Formula	Space group	Theory	ΔEf [eV per atom]
Pb3SnSe4	R-3m	PET-MAD-S 1.6 (machine-learned potential)	-0.62